Computed values

With r²SCAN+rVV10, we obtain for brookite TiO2 with 2 Ba for Ti and 2 O vacancies in 8 formula units (lowest arrangement found, stress-free, space group Pc) (remark: not checked against measurements; the brookite cell is probably only metastable; the brookite cell is partly reconstructed; the brookite cell's phonons weren't tested) a ⟨Ti–X⟩ bond length of 1.871 Å, an effective coordination number (ECN) of titanium of 4.5, a ⟨Ba–X⟩ bond length of 2.713 Å and an effective coordination number (ECN) of barium of 6.2. With r²SCAN+rVV10, we obtain for Lu-substituted anatase TiO2 with 2 Lu on the Ti sublattice and 1 vacancy on the O sublattice per 12 f.u. (lowest arrangement found, stress-free, space group P1) (remark: not checked against measurements) a ⟨Ti–X⟩ bond length of 1.922 Å, a shortest Ti–X bond (X = any bonded atom) of 1.791 Å, an effective coordination number (ECN) of titanium of 5.4, a maximum atomic displacement of Ti relative to its ideal position of 0.36 Å, a ⟨Lu–X⟩ bond length of 2.152 Å and a shortest Lu–X bond (X = any bonded atom) of 2.075 Å. Calculations on the 8-formula-unit anatase TiO2 supercell with 1 S substituted for O (stress-free, space group P1) with r²SCAN+rVV10 (remark: not checked against measurements) yield a ⟨Ti–X⟩ bond length of 1.955 Å and an effective coordination number (ECN) of titanium of 5.6. With r²SCAN+rVV10, we obtain for TiO2 (α-PbO2 prototype, 8 f.u.) with 1 In-for-Ti and 1 V-for-Ti substitutions (lowest arrangement found, stress-free, space group P1) (remark: not checked against measurements; the α-PbO2-type cell's phonons weren't tested) a ⟨Ti–X⟩ bond length of 1.934 Å, an effective coordination number (ECN) of titanium of 5.3, a ⟨V–X⟩ bond length of 1.789 Å, an effective coordination number (ECN) of vanadium of 4.3, a ⟨In–X⟩ bond length of 2.126 Å and an effective coordination number (ECN) of indium of 5.9. With r²SCAN+rVV10, we obtain for (In, W) co-doped anatase TiO2 (2 In_Ti + 1 W_Ti in 8 f.u.) (lowest arrangement found, stress-free, space group P1) (remark: not checked against measurements) a ⟨Ti–X⟩ bond length of 1.950 Å, an effective coordination number (ECN) of titanium of 5.7, a ⟨In–X⟩ bond length of 2.118 Å, an effective coordination number (ECN) of indium of 5.9, a ⟨W–X⟩ bond length of 1.901 Å and an effective coordination number (ECN) of tungsten of 5.8. With r²SCAN+rVV10, we obtain for Mg-substituted anatase TiO2 with 1 Mg on the Ti sublattice and 1 vacancy on the O sublattice per 8 f.u. (lowest arrangement found, stress-free, space group Cm) (remark: not checked against measurements; the anatase cell is probably only metastable) a ⟨Ti–X⟩ bond length of 1.916 Å, an effective coordination number (ECN) of titanium of 5.4, a ⟨Mg–X⟩ bond length of 2.014 Å and an effective coordination number (ECN) of magnesium of 4.8. Calculations on rutile TiO2 ((111) film at -2% biaxial strain, space group C2/m) with r²SCAN+rVV10 (remark: not checked against measurements) yield a ⟨Ti–X⟩ bond length of 1.939 Å, a shortest Ti–X bond (X = any bonded atom) of 1.928 Å, an effective coordination number (ECN) of titanium of 6, a maximum atomic displacement of Ti relative to its ideal position of 0.00 Å and a maximum atomic displacement of O relative to its ideal position of 0.02 Å. With r²SCAN+rVV10, we obtain for a rutile cell of 8 TiO2 formula units in which hafnium replaces 2 of the titanium atoms (one quasi-random cell, stress-free, space group P1) (remark: not checked against measurements) a ⟨Ti–X⟩ bond length of 1.957 Å, a shortest Ti–X bond (X = any bonded atom) of 1.893 Å, an effective coordination number (ECN) of titanium of 5.8, a maximum atomic displacement of Ti relative to its ideal position of 0.13 Å, a ⟨Hf–X⟩ bond length of 2.061 Å and a shortest Hf–X bond (X = any bonded atom) of 2.031 Å. With r²SCAN+rVV10, we obtain for rutile-structured TiO2 with 4 aluminum substituted for titanium and 2 missing oxygen atoms per 16 formula units (lowest arrangement found, stress-free, space group C2/m) (remark: not checked against measurements) a ⟨Ti–X⟩ bond length of 1.909 Å, a shortest Ti–X bond (X = any bonded atom) of 1.749 Å, an effective coordination number (ECN) of titanium of 5, a maximum atomic displacement of Ti relative to its ideal position of 0.40 Å, a ⟨Al–X⟩ bond length of 1.897 Å and a shortest Al–X bond (X = any bonded atom) of 1.873 Å. With r²SCAN+rVV10, we obtain for the 8-formula-unit anatase TiO2 supercell with 1 Hf substituted for Ti ((101) film at +2% biaxial strain, space group P1) (remark: not checked against measurements) a ⟨Ti–X⟩ bond length of 1.957 Å, a shortest Ti–X bond (X = any bonded atom) of 1.881 Å, an effective coordination number (ECN) of titanium of 5.9, a maximum atomic displacement of Ti relative to its ideal position of 0.10 Å, a ⟨Hf–X⟩ bond length of 2.059 Å and a shortest Hf–X bond (X = any bonded atom) of 2.022 Å. Calculations on a rutile TiO2/SiO2 (100) superlattice (5 and 1 cation planes in turn, stress-free, space group P2/m) with r²SCAN+rVV10 (remark: not checked against measurements) yield a ⟨Ti–X⟩ bond length of 1.945 Å, a shortest Ti–X bond (X = any bonded atom) of 1.900 Å, an effective coordination number (ECN) of titanium of 5.9, a maximum atomic displacement of Ti relative to its ideal position of 0.15 Å, a ⟨Si–X⟩ bond length of 1.816 Å and a shortest Si–X bond (X = any bonded atom) of 1.755 Å. Calculations on a rutile TiO2/ZrO2 (110) superlattice (2 and 1 cation planes in turn, stress-free, space group P-1) with r²SCAN+rVV10 (remark: not checked against measurements; the rutile cell can't hold a distortion that may lower it) yield a ⟨Ti–X⟩ bond length of 1.947 Å, a shortest Ti–X bond (X = any bonded atom) of 1.818 Å, an effective coordination number (ECN) of titanium of 5.2, a maximum atomic displacement of Ti relative to its ideal position of 0.24 Å, a ⟨Zr–X⟩ bond length of 2.059 Å and a shortest Zr–X bond (X = any bonded atom) of 2.032 Å.